| crystal | space group | functional | remark | energy of mixing ΔE_mix (reference states: BaInSnH and BaAlSnH, both in space group P3m1) [meV per atom] |
|---|---|---|---|---|
| Ba₄AlIn₃Sn₄H₄ | P3m1 | vdW-DF-C09 | doubtful: it includes the strain energy of another functional's geometry | 1.106 |